According to optB88-vdW, a (110)-oriented rocksalt zirconium nitride surface (8.1 Å film) has a WF of 3.27 eV. Measurements on ZrN (Fm-3m) find a work function of 3.9 eV.
At the PBEsol level, a (100) thin film of InPd2Lu2 (about 8 Å thick (on the ordered crystal's own axes)) shows a WF of 3.45 eV.
At the LDA level, a (001)-oriented NiCoGeSi surface (space group P2_1) (13.8 Å film) shows a WF of 4.65 eV.
At the PBEsol level, the (110) surface of PtAgCuZn (space group Pmm2) (6.7 Å film) (remark: doubtful: the k-mesh, or the interpolation on it, may be too coarse) shows a WF of 4.97 eV.
According to PBE, a (010)-oriented FeB-type titanium monosilicide surface (9.1 Å film) has a WF of 3.91 eV.
At the PBEsol level, a (001)-oriented pyrite-type platinum diphosphide surface (space group Pa-3) (8.5 Å film) shows a WF of 5.28 eV.
According to revPBE, a (100)-oriented IrRu surface (space group C2/m) (4.4 Å film) has a WF of 5.20 eV.
At the PBE level, a (110)-oriented tungsten surface (11.3 Å film) shows a WF of 4.78 eV. When the (110) surface of W (Im-3m) is measured, the work function is 5.15 eV (bcc, single crystal, (110) face, contact potential difference).
At the PBE level, the (001) surface plane of clinosafflorite (cobalt diarsenide) (10.6 Å film) shows a WF of 4.55 eV.
According to PBEsol, a (100)-oriented VTiO4 surface (space group I-4m2) (5.6 Å film) has a WF of 4.70 eV.
According to LDA, a sheet of TiSSe (space group P3m1) (1 layer) (remark: doubtful) has a WF of 5.60 eV.
At the r2SCAN+rVV10 level, a (100)-oriented SnSi2CGe2 surface (space group Imm2) (5.6 Å film) shows a WF of 4.97 eV.
According to optB86b-vdW, the (100) surface of WGeSi (space group I4mm) (4.9 Å film) has a WF of 4.94 eV.
According to PW91, a (110)-oriented TiHfC2 surface (space group P4/mmm) (4.5 Å film) (remark: doubtful) has a WF of 3.44 eV.
At the PBEsol0 level, a (110)-oriented niobium phosphide surface (space group I4_1md) (3.5 Å film) shows a WF of 4.27 eV.
According to PBE+D3, a sheet of La2PI2 (space group P-3m1) (2 layers) has a WF of 4.30 eV.
At the PBE level, the (001) surface of TaNb2C3 (space group Immm) (4.8 Å film) shows a WF of 3.96 eV.
At the PBE level, an isolated sheet of niobium disulfide shows a WF of 5.37 eV.
At the r2SCAN level, a (100)-oriented PdPtSi2 surface (space group Pmn2_1) (7.1 Å film) shows a WF of 4.85 eV.
According to PBEsol, the (100) surface of Ga2AlNAs2 (space group I-4m2) (5.6 Å film) has a WF of 4.74 eV.
According to PBEsol, a (001) thin film of nickel monoboride (about 9 Å thick, with P for the outermost B) has a WF of 4.79 eV.
According to PBEsol, a (100)-oriented orthorhombic NiTiSi surface (6.1 Å film) has a WF of 4.66 eV.
According to PBEsol, a (110)-oriented L10 NiCo surface (3.4 Å film) has a WF of 4.93 eV.
At the PBE level, Si_Sb (site 3 of 4) in a sheet of SnGeSb4Se8 (25% Si) (remark: doubtful) shows a WF of 5.14 eV.